DFT results

Q: What does r2SCAN meta-GGA give for SrMg2Ag (Cmcm)?
A: The lattice constant a is 4.470 Å, the lattice constant b is 11.36 Å, the length of lattice vector c is 8.509 Å, the density ρ is 3.754 g/cm3, the mean distance to the closest neighbouring atom is 2.962 Å and the minimum atomic pair distance r_min is 2.881 Å.